We ran r²SCAN on thortveitite-type lutetium pyrosilicate and found that its phonon frequency ω of the strongest Raman-active mode with ω > 50 cm⁻¹ is 412 cm^-1, its dS/dΩ of the strongest Raman line with ω > 50 cm⁻¹ is 15.4 10⁻⁹ per cm and steradian, its differential Raman cross-section per unit volume summed over all non-LO lines above 50 cm⁻¹ is 90.3 10⁻⁹ per cm and steradian, its Raman peak area ratio A_strongest/A_total for non-LO modes above 50 cm⁻¹ is 17 % and its ω_max(Γ) without LO-TO splitting is 1107 cm^-1.